β-ZrF4(100) with one added ZrF4 unit, ligand transfer F* + AlCl(CH3)2 → Cl* + AlF(CH3)2, which hands Cl to the added Zr atom (originally bonded to 6 F; already with 2 Cl in place of as many F), 1.54 nm² cell
functional: r²SCAN+rVV10
new Cl–Zr bond length in the product: 2.32 Å